Relaxed structures from a DFT study of interstitial Al in Ge4SeS3 (P-1)

They can include metastable forms and reference structures, such as a clean host or a free molecule. Learned potentials proposed many of the starting structures, and made any amorphous part.

A periodic cell (AlGe72S54Se18, charge +3), relaxed in r2SCAN+rVV10:
145
Lattice="6.8548 8.5378 -10.6638 6.9353 8.5062 10.6651 10.3842 -8.4173 -10.6642" pbc="T T T"
Se 17.766 0.928 -17.612
Ge 14.629 1.104 -17.355
Ge 16.6 4.135 -16.056
Ge 14.295 -0.934 -14.639
Ge 13.004 4.708 -14.579
Ge 16.566 1.771 -14.483
Ge 18.946 4.724 -14.488
Se 13.23 2.201 -14.351
S 16.671 -0.606 -14.287
S 21.293 5.093 -14.283
S 15.408 5.131 -14.186
S 11.537 -3.424 -12.313
S 10.319 2.269 -12.262
S 13.777 -0.609 -12.246
S 16.119 2.197 -12.161
S 12.601 5.066 -12.235
S 18.425 5.067 -12.159
Ge 11.43 -1.024 -12.06
Ge 10.202 4.694 -11.97
Ge 13.704 1.811 -11.855
Ge 12.531 7.478 -11.936
Ge 18.312 7.507 -11.849
Ge 16.092 4.582 -11.732
Ge 9.202 -1.34 -10.25
Ge 10.403 -7.306 -9.444
Ge 12.777 -4.438 -9.38
Ge 15.061 -1.636 -9.432
Ge 11.681 1.159 -9.358
Ge 8.146 4.005 -9.402
Ge 13.913 4.006 -9.373
Ge 19.703 4.04 -9.41
Ge 21.987 6.892 -9.369
S 10.309 -4.835 -9.334
Ge 17.417 1.146 -9.346
Ge 10.457 6.82 -9.34
Ge 16.235 6.8 -9.318
S 9.269 0.828 -9.178
S 12.656 -2.055 -9.1
S 15.019 0.769 -9.067
S 11.553 3.573 -9.069
S 17.318 3.581 -9.08
S 8.072 6.425 -9.054
S 13.846 6.415 -9.054
S 19.614 6.459 -9.069
S 10.331 9.239 -9.075
S 16.123 9.206 -9.069
S 21.85 9.338 -9.075
Al 8.769 -3.678 -8.163
S 13.249 -4.875 -7.013
S 6.371 0.736 -7
S 12.148 0.697 -6.999
S 5.195 6.383 -7.01
S 10.976 6.386 -6.985
S 16.765 6.395 -6.974
Se 15.55 -2.034 -6.938
Se 8.638 3.557 -6.928
Se 14.403 3.603 -6.898
Se 20.167 3.657 -6.918
Se 13.213 9.27 -6.907
Se 19.011 9.328 -6.929
Ge 8.772 1.005 -6.769
S 7.679 -4.976 -6.689
Se 9.84 -2.12 -6.717
Ge 12.38 -1.72 -6.72
Ge 14.522 1.065 -6.695
Ge 5.354 3.978 -6.697
Ge 11.13 3.981 -6.709
Ge 16.917 3.989 -6.702
Ge 13.342 6.747 -6.703
Ge 7.555 6.799 -6.697
Ge 19.139 6.791 -6.699
Ge 15.734 9.63 -6.708
Ge 9.893 9.682 -6.728
Ge 6.385 -1.58 -6.427
Ge 13.124 4.588 -4.059
Ge 14.269 -1.049 -3.967
Ge 5.066 1.867 -4.004
Ge 10.795 1.872 -3.973
Ge 16.631 1.871 -4.041
Ge 7.304 4.598 -3.973
Ge 18.872 4.65 -4.036
Ge 15.464 7.525 -4.012
Ge 17.653 10.359 -3.967
Ge 14.264 13.199 -3.974
Ge 8.48 -0.958 -3.909
Ge 9.667 7.522 -3.926
Ge 11.903 10.282 -3.925
Se 5.208 -0.682 -3.804
Se 15.597 5.017 -3.75
Se 10.98 -0.652 -3.686
S 7.434 2.193 -3.678
S 13.195 2.217 -3.711
S 18.988 2.256 -3.698
Se 4.05 4.965 -3.741
Se 9.815 4.991 -3.727
S 17.797 7.934 -3.699
Se 14.411 10.667 -3.716
S 16.638 13.573 -3.681
S 12.053 7.868 -3.597
Se 8.67 10.617 -3.647
S 16.115 2.185 -1.655
S 2.32 -0.663 -1.619
S 8.054 -0.644 -1.566
S 13.843 -0.611 -1.579
S 4.572 2.138 -1.625
S 10.302 2.186 -1.607
S 6.896 4.973 -1.584
S 12.564 5.079 -1.566
S 13.809 13.524 -1.585
S 9.196 7.81 -1.541
S 14.889 7.956 -1.539
S 11.53 10.673 -1.537
Ge 13.747 1.773 -1.405
Ge 2.188 1.751 -1.331
Ge 7.915 1.782 -1.302
Ge 16.131 4.577 -1.274
Ge 4.518 4.538 -1.245
Ge 10.122 4.567 -1.231
Ge 6.803 7.376 -1.239
Ge 12.45 7.548 -1.243
Ge 9.155 10.225 -1.15
Ge 14.887 10.459 -1.22
Ge 11.441 13.103 -1.234
Ge 13.747 15.941 -1.239
Ge 13.572 4.018 0.382
Ge 11.638 1.091 1.242
Ge 10.453 6.821 1.239
Ge 5.854 1.118 1.272
Ge 8.188 3.915 1.314
Ge 12.776 9.638 1.305
S 11.47 3.516 1.444
S 5.79 3.529 1.602
S 14.091 6.183 1.614
S 8.095 6.344 1.595
S 10.393 9.231 1.594
S 12.703 12.05 1.595
S 8.774 3.493 3.666
Se 10.919 6.411 3.721
S 7.542 9.166 3.681
Ge 11.162 3.873 3.874
Ge 5.252 3.86 3.961
Ge 7.676 6.762 3.972
Ge 9.911 9.544 3.976
Ge 9.615 7.428 6.668
Se 6.379 7.768 6.924

A periodic cell (AlGe32S24Se8, charge +3), relaxed in r2SCAN+rVV10 with forces of up to 0.11 eV/Å left:
65
Lattice="2.3529 -11.3034 -0.0003 -11.5463 -0.0593 -0.0006 -3.515 2.8268 -10.6645" pbc="T T T"
Ge -11.712 0.745 -10.615
Ge -1.196 -7.304 -9.632
Ge -6.875 -7.467 -9.359
Ge -10.363 -4.522 -9.356
Ge -2.226 -1.977 -9.379
Ge -8.069 -1.726 -9.413
S -13.767 0.457 -9.399
Ge -4.581 -4.628 -9.331
Ge -5.682 1.052 -9.268
S -3.492 -7.82 -9.081
S -12.753 -5.01 -9.064
S -6.953 -5.023 -9.065
S -4.624 -2.207 -9.085
S -10.473 -2.062 -9.114
S -9.252 -7.634 -8.97
S -8.098 0.67 -9.039
Al -12.533 1.81 -8.067
Se -0.381 -8.027 -7.034
S -4.044 -4.984 -6.973
S -9.88 -4.76 -6.959
Se -6.326 -7.796 -6.874
Se -7.498 -2.137 -6.933
Se -1.779 -2.098 -6.878
S -5.237 0.637 -6.851
S -11.057 0.723 -6.786
Ge -3.834 -7.372 -6.688
Ge -7.426 -4.626 -6.715
Ge -1.663 -4.644 -6.669
Ge -4.992 -1.78 -6.702
Ge -10.841 -1.721 -6.735
Ge -8.605 1.021 -6.68
Ge -9.624 -7.032 -6.423
Ge -3.206 1.082 -5.642
Ge -5.217 -3.945 -4.1
Ge -8.725 -1.2 -4.146
Ge -4.258 -9.58 -3.957
Ge -7.592 -6.846 -3.981
Ge -1.937 -6.707 -3.973
Ge -11.108 -3.908 -4.002
Ge -9.833 -9.59 -3.904
Ge -2.992 -1.185 -3.882
Se -10.945 -6.44 -3.766
S -8.671 -3.591 -3.769
S -1.841 -9.155 -3.655
Se -5.094 -6.457 -3.742
S -2.864 -3.564 -3.677
Se -12.059 -0.798 -3.717
Se -6.27 -0.79 -3.749
S -7.479 -9.23 -3.572
S -5.706 -3.596 -1.702
S -9.266 -0.747 -1.659
S -4.564 -9.216 -1.574
S -2.25 -6.38 -1.59
S -8.064 -6.34 -1.557
Ge -8.01 -4.027 -1.591
S 0.035 -3.566 -1.625
S 1.209 -9.157 -1.509
S -3.367 -0.735 -1.54
Ge -2.347 -3.972 -1.27
Ge -5.745 -1.145 -1.268
Ge -6.919 -9.584 -1.215
Ge -1.141 -9.638 -1.151
Ge -10.475 -6.773 -1.237
Ge -4.631 -6.782 -1.213
Ge -0.121 -1.173 -1.244

A periodic cell (AlGe72S54Se18, charge +3), relaxed in r2SCAN+rVV10:
145
Lattice="6.8548 8.5378 -10.6638 6.9353 8.5062 10.6651 10.3842 -8.4173 -10.6642" pbc="T T T"
S 15.544 -1.818 -17.608
Se 17.836 0.881 -17.634
Ge 14.553 1.265 -17.407
Ge 14.274 -0.866 -14.648
Ge 16.486 1.88 -14.62
Ge 13.126 4.733 -14.636
Ge 18.865 4.786 -14.592
Se 14.389 -3.422 -14.456
Se 13.288 2.211 -14.41
S 16.641 -0.531 -14.328
S 15.484 5.107 -14.309
S 21.24 5.108 -14.292
S 11.512 -3.451 -12.299
S 13.8 -0.618 -12.274
S 10.381 2.207 -12.306
S 12.615 5.032 -12.263
S 16.115 2.266 -12.239
S 18.376 5.091 -12.207
Ge 11.419 -1.026 -11.982
Ge 10.251 4.625 -11.954
Ge 13.742 1.803 -11.909
Ge 15.969 4.68 -11.948
Ge 18.308 7.532 -11.882
Ge 12.563 7.446 -11.838
Ge 19.581 4.112 -9.642
Ge 10.465 -7.271 -9.446
Ge 12.795 -4.487 -9.38
Ge 15.097 -1.661 -9.414
Ge 9.26 -1.615 -9.411
Ge 11.59 1.153 -9.371
Ge 8.116 3.953 -9.4
Ge 13.907 3.992 -9.441
Ge 10.447 6.778 -9.367
Ge 16.22 6.839 -9.391
Ge 17.467 1.174 -9.277
Ge 22.004 6.902 -9.347
S 10.408 -4.863 -9.09
S 12.709 -2.075 -9.124
S 9.176 0.792 -9.078
S 15.072 0.756 -9.057
S 11.53 3.569 -9.086
S 17.293 3.601 -9.08
S 8.062 6.392 -9.07
S 13.838 6.414 -9.097
S 19.611 6.458 -9.087
S 10.359 9.215 -9.134
S 16.12 9.262 -9.114
S 21.888 9.34 -9.121
S 7.523 -4.868 -7.027
S 12.145 0.726 -7.033
S 10.981 6.388 -7.014
S 16.737 6.431 -7.023
Se 13.218 9.25 -6.957
Se 9.768 -2.024 -6.943
Se 8.621 3.618 -6.93
Se 14.412 3.601 -6.948
Se 18.989 9.299 -6.949
Ge 12.285 -1.676 -6.756
S 6.275 0.768 -6.811
Ge 9.95 9.647 -6.782
Ge 9.896 -4.537 -6.722
Ge 6.472 -1.676 -6.732
Ge 8.715 1.121 -6.713
Ge 14.521 1.072 -6.706
Ge 11.129 3.984 -6.722
Ge 16.897 4.034 -6.723
Ge 13.356 6.727 -6.739
Ge 7.59 6.807 -6.719
Ge 19.108 6.776 -6.725
Ge 15.73 9.653 -6.745
Ge 5.359 4.322 -6.381
Ge 11.974 10.277 -4.16
Ge 15.54 7.508 -4.135
Ge 10.826 1.873 -3.962
Ge 16.469 1.868 -3.996
Ge 13.092 4.607 -4.044
Ge 18.801 4.773 -4.01
Ge 9.604 7.521 -4.037
Ge 17.737 10.304 -4.024
Ge 14.232 13.238 -3.991
Ge 8.464 -1.029 -3.933
Ge 14.237 -1.024 -3.938
Ge 5.091 1.811 -3.931
Ge 7.278 4.625 -3.918
Se 9.783 5.011 -3.752
Se 15.606 4.987 -3.795
S 12.04 7.876 -3.808
Se 8.633 10.678 -3.79
Se 14.438 10.7 -3.828
Se 5.193 -0.7 -3.668
Se 10.971 -0.641 -3.708
S 18.89 2.298 -3.709
S 17.876 7.893 -3.708
S 16.607 13.578 -3.665
S 7.434 2.227 -3.636
S 13.197 2.241 -3.645
S 14.996 7.84 -1.758
S 9.159 7.84 -1.677
S 11.424 10.695 -1.709
S 8.061 -0.62 -1.563
S 13.827 -0.595 -1.564
S 4.567 2.169 -1.587
S 10.341 2.232 -1.598
S 16.127 2.224 -1.629
S 6.863 5.037 -1.569
S 12.648 5.103 -1.607
Ge 12.695 7.412 -1.629
S 13.758 13.532 -1.596
S 2.279 -0.657 -1.519
Ge 14.972 10.304 -1.365
Ge 7.952 1.798 -1.268
Ge 13.742 1.822 -1.274
Ge 4.492 4.596 -1.263
Ge 10.226 4.638 -1.258
Ge 16.068 4.646 -1.279
Ge 6.763 7.457 -1.315
Ge 8.997 10.235 -1.34
Ge 11.406 13.189 -1.288
Ge 2.223 1.742 -1.228
Ge 13.679 15.96 -1.206
Ge 12.522 9.384 -0.012
Ge 5.879 1.115 1.218
Ge 11.625 1.189 1.216
S 10.49 9.082 1.228
Ge 8.176 3.927 1.299
Ge 13.94 4.06 1.289
Ge 10.486 6.594 1.274
S 5.797 3.53 1.579
S 11.563 3.608 1.598
S 8.097 6.352 1.588
S 13.801 6.507 1.553
S 12.673 12.254 1.689
Al 11.745 10.397 2.569
S 2.932 3.506 3.624
Se 9.996 11.799 3.602
S 8.699 3.522 3.65
Se 5.172 6.353 3.737
Se 10.904 6.472 3.768
S 7.484 9.127 3.806
Ge 5.295 3.845 3.931
Ge 11.056 3.914 3.98
Ge 7.682 6.713 3.97
Ge 9.524 9.592 5.009
Ge 9.649 7.406 6.838
Se 6.356 7.785 6.966

A periodic cell (AlGe32S24Se8, charge +1), relaxed in r2SCAN+rVV10 with forces of up to 0.14 eV/Å left:
65
Lattice="2.3529 -11.3034 -0.0003 -11.5463 -0.0593 -0.0006 -3.515 2.8268 -10.6645" pbc="T T T"
Ge -6.885 -7.388 -9.37
Ge -1.081 -7.427 -9.395
Ge -10.341 -4.558 -9.306
Ge -4.557 -4.616 -9.34
Ge -2.328 -1.785 -9.318
Ge -5.779 0.997 -9.273
Ge -11.494 1.007 -9.243
S -3.462 -7.88 -9.08
S -6.942 -4.957 -9.078
S -4.724 -2.199 -9.062
S -9.253 -7.844 -9.049
S -12.697 -5.073 -9.045
S -13.897 0.583 -8.998
S -8.233 0.808 -8.87
S -10.715 -2.164 -8.814
Al -8.593 -1.433 -8.826
S -3.984 -5.055 -6.992
S -9.799 -5.039 -6.975
Se -0.576 -7.803 -6.896
Se -6.384 -7.692 -6.864
S -5.2 0.633 -6.923
Se -7.61 -2.122 -6.796
Se -1.958 -2.138 -6.794
S -11.067 0.688 -6.824
Ge -3.84 -7.453 -6.723
Ge -9.608 -7.442 -6.685
Ge -7.439 -4.666 -6.7
Ge -1.631 -4.671 -6.661
Ge -5.066 -1.763 -6.697
Ge -2.812 0.982 -6.621
Ge -8.703 1.128 -6.465
Ge -11.037 -1.729 -6.402
Ge -5.218 -3.862 -4.169
Ge -1.711 -6.855 -4.095
Ge -4.053 -9.516 -3.99
Ge -9.929 -9.61 -3.88
Ge -7.736 -6.706 -3.867
Se -5.13 -6.391 -3.852
Ge -10.943 -3.914 -3.901
Ge -3.03 -1.161 -3.898
Ge -8.845 -1.057 -3.892
Se -10.778 -6.483 -3.76
S -2.892 -3.58 -3.684
S -8.574 -3.47 -3.705
Se -6.326 -0.703 -3.66
S -1.686 -9.239 -3.648
S -7.565 -9.113 -3.601
Se -12.084 -0.845 -3.591
S -5.833 -3.47 -1.807
S -2.052 -6.437 -1.699
S -4.611 -9.113 -1.554
Ge -4.346 -6.814 -1.605
S 1.191 -9.2 -1.516
S -8.072 -6.249 -1.509
S -10.994 -3.723 -1.497
S -3.443 -0.735 -1.517
S -9.2 -0.605 -1.504
Ge -2.253 -3.978 -1.401
Ge -7.063 -9.505 -1.25
Ge -8.444 -3.815 -1.303
Ge -1.19 -9.602 -1.247
Ge -10.429 -6.81 -1.216
Ge -5.799 -1.066 -1.187
Ge -11.479 -1.358 -1.104
Ge -4.447 -4.668 -0.453

A periodic cell (AlGe72S54Se18, charge +1), relaxed in r2SCAN+rVV10:
145
Lattice="6.8548 8.5378 -10.6638 6.9353 8.5062 10.6651 10.3842 -8.4173 -10.6642" pbc="T T T"
Se 17.825 0.868 -17.634
Ge 14.571 1.17 -17.389
Ge 14.479 -0.911 -14.639
Ge 16.585 1.868 -14.649
Ge 13.101 4.676 -14.585
Ge 18.875 4.826 -14.621
Se 13.248 2.144 -14.353
S 15.458 5.104 -14.305
S 21.236 5.202 -14.305
S 11.688 -3.501 -12.431
S 14.353 -0.697 -12.28
S 16.181 2.286 -12.271
S 18.377 5.134 -12.26
S 10.307 2.206 -12.214
S 12.614 5.036 -12.225
Ge 11.495 -1.043 -12.149
Ge 15.999 4.687 -11.962
Ge 13.879 1.631 -11.889
Ge 10.239 4.65 -11.925
Ge 18.289 7.55 -11.898
Ge 12.555 7.452 -11.846
Ge 13.914 3.977 -9.452
Ge 19.688 4.056 -9.459
Ge 10.473 -7.275 -9.449
Ge 12.807 -4.495 -9.377
Ge 15.068 -1.655 -9.427
Ge 17.437 1.148 -9.366
Ge 8.129 4.001 -9.389
Ge 10.464 6.806 -9.386
Ge 16.252 6.827 -9.397
Ge 22.011 6.892 -9.388
Ge 11.598 1.121 -9.321
S 10.414 -4.853 -9.099
S 12.671 -2.068 -9.139
S 15.038 0.764 -9.065
S 11.532 3.539 -9.082
S 17.319 3.588 -9.144
S 8.078 6.421 -9.084
S 13.865 6.407 -9.096
S 19.626 6.475 -9.085
S 10.361 9.224 -9.103
S 16.145 9.253 -9.096
S 21.899 9.32 -9.108
S 9.158 0.867 -8.889
Al 8.802 -1.371 -8.84
S 7.563 -4.96 -6.974
S 12.176 0.719 -6.985
Se 14.404 3.616 -6.962
Se 20.169 3.658 -6.954
S 5.212 6.39 -7.035
S 11.001 6.381 -7.028
S 16.776 6.395 -7.044
Se 15.504 -2.024 -6.928
S 6.283 0.785 -6.889
Se 8.598 3.696 -6.883
Se 13.221 9.261 -6.948
Se 18.994 9.301 -6.932
Se 9.797 -2.084 -6.819
Ge 12.345 -1.682 -6.764
Ge 16.927 3.981 -6.794
Ge 9.934 -4.633 -6.722
Ge 14.544 1.1 -6.703
Ge 5.363 3.98 -6.727
Ge 11.135 3.991 -6.722
Ge 13.362 6.74 -6.744
Ge 7.574 6.762 -6.708
Ge 19.143 6.778 -6.721
Ge 9.945 9.643 -6.736
Ge 15.724 9.646 -6.745
Ge 8.644 1.204 -6.498
Ge 6.309 -1.631 -6.442
Ge 19.017 4.594 -4.166
Ge 15.401 7.579 -4.221
Ge 16.679 1.883 -4.061
Ge 10.785 1.904 -3.957
Ge 9.648 7.582 -3.959
Ge 14.296 13.243 -3.967
Ge 8.437 -1.026 -3.905
Ge 14.224 -0.94 -3.929
Ge 5.056 1.857 -3.948
Ge 7.295 4.66 -3.917
Ge 12.977 4.692 -3.934
Se 15.57 5.053 -3.924
Ge 11.899 10.34 -3.949
Ge 17.672 10.344 -3.934
Se 4.164 4.945 -3.813
S 6.487 7.87 -3.773
Se 8.682 10.724 -3.753
Se 5.197 -0.674 -3.674
Se 10.951 -0.611 -3.715
Se 16.74 -0.6 -3.695
S 13.159 2.305 -3.661
Se 9.813 5.041 -3.716
S 12.055 7.931 -3.671
S 17.713 7.917 -3.741
Se 14.42 10.714 -3.729
S 7.425 2.243 -3.64
S 16.648 13.573 -3.622
S 14.77 7.952 -1.791
Ge 16.339 4.615 -1.67
S 2.305 -0.658 -1.551
S 13.811 -0.499 -1.571
S 4.577 2.171 -1.588
S 10.328 2.223 -1.588
S 16.105 2.308 -1.645
S 6.877 5.083 -1.559
S 12.647 5.104 -1.561
S 9.252 7.897 -1.627
S 11.517 10.748 -1.584
S 13.776 13.544 -1.593
S 8.059 -0.615 -1.538
Ge 6.689 7.526 -1.36
Ge 2.204 1.77 -1.312
Ge 7.941 1.81 -1.28
Ge 13.661 1.91 -1.307
Ge 4.519 4.61 -1.286
Ge 12.359 7.505 -1.321
Ge 9.142 10.27 -1.264
Ge 11.386 13.16 -1.294
Ge 10.257 4.639 -1.232
Ge 14.879 10.439 -1.243
Ge 13.738 15.952 -1.194
Ge 16.249 6.745 -0.508
Ge 5.874 1.131 1.234
Ge 11.659 1.173 1.257
Ge 8.18 3.961 1.302
Ge 10.419 6.806 1.313
Ge 13.941 4.035 1.374
Ge 12.775 9.624 1.377
S 5.806 3.544 1.6
S 11.579 3.588 1.638
S 8.048 6.374 1.598
S 10.386 9.229 1.628
S 12.694 12.059 1.581
S 13.609 6.433 1.834
S 2.936 3.509 3.637
S 8.704 3.504 3.667
S 7.529 9.182 3.678
Se 10.782 6.428 3.838
Ge 5.294 3.874 3.963
Ge 11.051 3.894 4.008
Ge 7.64 6.772 3.964
Ge 9.903 9.547 3.993
Ge 9.633 7.44 6.747
S 8.658 10.622 6.947

A periodic cell (AlGe32S24Se8, charge +1), relaxed in r2SCAN+rVV10 with forces of up to 0.11 eV/Å left:
65
Lattice="2.3529 -11.3034 -0.0003 -11.5463 -0.0593 -0.0006 -3.515 2.8268 -10.6645" pbc="T T T"
Ge -2.327 -1.722 -9.582
Ge -1.191 -7.285 -9.522
Ge -8.031 -1.829 -9.465
Ge -5.873 1.105 -9.526
Ge -6.82 -7.476 -9.387
Ge -10.322 -4.704 -9.321
Ge -4.528 -4.608 -9.346
Ge -11.42 0.971 -9.343
S -13.911 0.647 -9.213
S -8.223 0.606 -9.172
S -9.201 -7.929 -9.068
S -3.546 -7.765 -9.109
S -6.913 -5.062 -9.059
S -10.381 -2.285 -9.067
S -4.653 -2.158 -9.103
S -12.734 -4.965 -8.988
S -5.512 0.728 -7.131
Ge -3.227 1.143 -7.101
Se -0.646 -7.758 -6.959
S -9.771 -5.129 -6.974
S -4.056 -4.969 -6.965
Se -7.546 -2.189 -6.959
Se -1.71 -2.037 -6.978
S -10.933 0.565 -7.011
Se -6.367 -7.846 -6.89
Ge -5.078 -1.685 -6.76
Ge -9.612 -7.541 -6.698
Ge -3.869 -7.398 -6.699
Ge -7.394 -4.715 -6.683
Ge -10.717 -1.826 -6.733
Ge -8.539 0.922 -6.743
Ge -1.717 -4.601 -6.59
Ge -2.126 -0.104 -5.325
Ge -1.866 -6.767 -3.95
Ge -9.698 -9.69 -3.885
Ge -4.021 -9.586 -3.938
Ge -7.629 -6.882 -3.929
Ge -11.145 -3.971 -3.924
Ge -5.444 -3.985 -3.939
Ge -9.023 -1.115 -3.912
S -1.667 -9.149 -3.652
Se -10.917 -6.499 -3.724
Se -5.146 -6.465 -3.694
S -8.806 -3.53 -3.693
S -3.093 -3.448 -3.693
Al -3.638 -1.23 -3.719
Se -6.094 -0.819 -3.732
S -7.342 -9.246 -3.586
Se -11.701 -0.901 -3.585
S -4.465 -9.253 -1.554
S -8.065 -6.367 -1.584
S -2.289 -6.317 -1.574
S -5.856 -3.584 -1.562
S 1.24 -9.182 -1.492
S -0.04 -3.587 -1.52
S -9.037 -0.784 -1.495
S -3.385 -0.654 -1.522
Ge -1.165 -9.52 -1.266
Ge -8.25 -3.943 -1.338
Ge -2.461 -3.921 -1.303
Ge -6.843 -9.661 -1.226
Ge -10.411 -6.824 -1.243
Ge -4.63 -6.837 -1.197
Ge -5.824 -1.152 -1.164
Ge -11.455 -1.228 -1.087

A periodic cell (AlGe32S24Se8, charge +1), relaxed in r2SCAN+rVV10 with forces of up to 0.14 eV/Å left:
65
Lattice="2.3529 -11.3034 -0.0003 -11.5463 -0.0593 -0.0006 -3.515 2.8268 -10.6645" pbc="T T T"
Ge -2.316 -1.752 -9.402
Ge -8.109 -1.712 -9.362
Ge -6.896 -7.45 -9.331
Ge -1.171 -7.442 -9.326
Ge -10.318 -4.667 -9.306
Ge -4.567 -4.575 -9.306
Ge -11.578 0.989 -9.265
S -4.681 -2.141 -9.086
S -9.286 -7.888 -9.011
S -12.717 -5.082 -9.034
S -6.95 -5.002 -9.027
S -10.446 -2.243 -9.045
S -13.986 0.603 -9.043
S -3.605 -7.699 -8.892
S -8.423 0.676 -8.799
Al -6.282 1.356 -8.768
S -9.783 -5.069 -6.945
S -4.065 -4.899 -6.921
Se -7.574 -2.158 -6.893
Se -1.782 -2.153 -6.91
S -11.195 0.62 -6.872
S -5.273 0.659 -6.892
Se -6.479 -7.757 -6.78
Se -0.637 -7.784 -6.835
Ge -7.403 -4.682 -6.657
Ge -1.659 -4.663 -6.671
Ge -10.847 -1.798 -6.664
Ge -5.085 -1.774 -6.713
Ge -2.857 1.016 -6.677
Ge -9.658 -7.47 -6.629
Ge -3.985 -7.265 -6.498
Ge -8.858 1.011 -6.414
Ge -2.962 -1.082 -4.158
Ge -10.851 -3.979 -4.096
Ge -1.858 -6.735 -3.95
Ge -9.844 -9.612 -3.898
Ge -4.121 -9.45 -3.893
Ge -7.682 -6.856 -3.859
Ge -5.353 -3.802 -3.872
Ge -8.704 -1.172 -3.918
S -2.864 -3.504 -3.76
Se -6.203 -0.675 -3.785
Se -10.899 -6.483 -3.694
Se -5.191 -6.322 -3.656
S -8.508 -3.621 -3.693
Se -12.035 -0.839 -3.716
S -1.739 -9.107 -3.583
S -7.482 -9.267 -3.544
S -3.542 -0.606 -1.783
S 0.205 -3.603 -1.703
Ge -2.107 -3.93 -1.629
S 1.191 -9.2 -1.519
S -4.57 -9.095 -1.507
S -8.034 -6.414 -1.498
S -2.301 -6.238 -1.519
S -5.798 -3.435 -1.519
S -8.696 -0.866 -1.531
Ge -8.168 -3.968 -1.285
Ge -11.471 -1.21 -1.274
Ge -6.142 -1.006 -1.256
Ge -6.886 -9.806 -1.189
Ge -1.179 -9.487 -1.239
Ge -10.4 -6.832 -1.169
Ge -4.731 -6.692 -1.163
Ge -2.166 -1.828 -0.417

A periodic cell (AlGe32S24Se8, charge +3), relaxed in HSE06:
65
Lattice="2.3529 -11.3034 -0.0003 -11.5463 -0.0593 -0.0006 -3.515 2.8268 -10.6645" pbc="T T T"
Ge -12.743 -7.343 -10.501
Ge -4.766 -4.407 -9.945
Ge -6.896 -7.434 -9.417
Ge -8.105 -1.726 -9.39
Ge -2.302 -1.718 -9.425
S -3.352 -7.806 -9.317
S -12.673 -5.126 -9.335
Ge -10.238 -4.687 -9.333
Ge -11.493 1.014 -9.342
Ge -5.643 1.019 -9.331
S -7.038 -4.994 -9.187
S -4.711 -2.075 -9.189
S -10.449 -2.251 -9.091
S -13.889 0.655 -9.063
S -8.068 0.685 -9.079
S -9.277 -7.876 -9.049
Al -2.286 -6.386 -7.922
S -9.768 -5.031 -6.979
S -10.931 0.582 -7.008
S -5.183 0.642 -6.98
Se -6.49 -7.774 -6.865
Se -7.598 -2.112 -6.938
Se -1.828 -2.012 -6.863
S -3.804 -5.119 -6.828
Ge -7.405 -4.626 -6.75
Ge -5.085 -1.763 -6.757
Se -0.694 -7.687 -6.669
Ge -9.598 -7.405 -6.691
Ge -10.826 -1.816 -6.725
Ge -8.576 0.987 -6.711
Ge -2.83 0.959 -6.695
Ge -4.26 -7.326 -5.753
Ge -1.873 -4.238 -5.629
Ge -9.732 -9.671 -4.152
Ge -1.632 -6.965 -4.245
Ge -7.699 -6.829 -3.978
Ge -5.397 -3.822 -3.962
Ge -8.809 -1.171 -4.018
Ge -3.069 -1.036 -3.979
Ge -4.063 -9.593 -3.888
Ge -10.965 -3.935 -3.909
Se -12.063 -0.86 -3.798
Se -6.293 -0.781 -3.767
S -1.681 -9.289 -3.684
S -7.424 -9.237 -3.707
Se -10.801 -6.455 -3.723
S -8.608 -3.57 -3.673
Se -5.201 -6.348 -3.604
S -2.995 -3.47 -3.621
S 1.163 -9.139 -1.719
S -8.04 -6.371 -1.615
S -5.752 -3.546 -1.605
S -9.182 -0.762 -1.64
S -3.432 -0.7 -1.603
S -4.489 -9.287 -1.522
S 0.126 -3.594 -1.52
Ge -6.875 -9.665 -1.387
S -2.212 -6.395 -1.432
Ge -11.529 -1.25 -1.35
Ge -1.235 -9.625 -1.331
Ge -8.135 -3.943 -1.297
Ge -10.376 -6.755 -1.243
Ge -5.813 -1.143 -1.241
Ge -2.216 -4.001 -0.982
Ge -4.534 -6.909 -0.907

A periodic cell (AlGe32S24Se8, charge +2, net moment 1 μB), relaxed in HSE06 with forces of up to 0.15 eV/Å left:
65
Lattice="2.3529 -11.3034 -0.0003 -11.5463 -0.0593 -0.0006 -3.515 2.8268 -10.6645" pbc="T T T"
Ge -7.057 -7.395 -9.562
Ge -12.569 -7.423 -9.458
Ge -4.627 -4.45 -9.53
Ge -2.308 -1.704 -9.472
Ge -10.344 -4.594 -9.39
Ge -8.092 -1.763 -9.432
Ge -11.533 1.05 -9.419
Ge -5.715 0.954 -9.406
S -3.422 -7.878 -9.237
S -7.027 -4.953 -9.176
S -4.707 -2.072 -9.166
S -8.118 0.64 -9.159
S -9.39 -7.833 -9.133
S -12.719 -5.01 -9.145
S -10.456 -2.183 -9.129
S -13.903 0.636 -9.135
Al -4.276 -7.083 -7.332
S -4.088 -4.845 -7.163
Se -6.537 -7.773 -7.082
S -10.972 0.641 -7.081
S -5.21 0.685 -7.057
Se -0.695 -7.759 -6.967
S -9.85 -4.988 -7.049
Se -7.591 -2.107 -6.966
Se -1.805 -2.103 -6.989
Ge -9.738 -7.395 -6.752
Ge -7.485 -4.632 -6.761
Ge -1.673 -4.619 -6.784
Ge -10.841 -1.755 -6.771
Ge -5.07 -1.715 -6.779
Ge -8.606 0.992 -6.8
Ge -2.827 1.016 -6.773
Ge -3.829 -7.496 -4.955
Ge -9.896 -9.569 -4.006
Ge -7.857 -6.77 -4.006
Ge -11.136 -3.88 -4.019
Ge -5.328 -3.74 -4.015
Ge -8.931 -1.064 -4.019
Ge -3.054 -1.127 -4.013
Se -10.838 -6.447 -3.767
Se -12.093 -0.792 -3.807
Se -6.334 -0.737 -3.827
Ge -3.869 -9.605 -3.695
S -7.528 -9.141 -3.722
Ge -1.745 -6.916 -3.716
S -8.775 -3.464 -3.723
S -2.956 -3.543 -3.724
S -1.557 -9.28 -3.515
Se -5.337 -6.28 -3.527
S -5.834 -3.512 -1.663
S -0.044 -3.493 -1.655
S -9.272 -0.659 -1.653
S 1.283 -9.189 -1.596
S -8.082 -6.3 -1.636
S -3.425 -0.784 -1.613
S -4.582 -9.198 -1.543
S -2.282 -6.329 -1.525
Ge -7.062 -9.563 -1.372
Ge -8.242 -3.873 -1.373
Ge -2.426 -3.843 -1.363
Ge -11.64 -1.131 -1.308
Ge -5.81 -1.133 -1.269
Ge -10.402 -6.826 -1.225
Ge -1.047 -9.702 -1.144
Ge -4.592 -6.811 -0.943
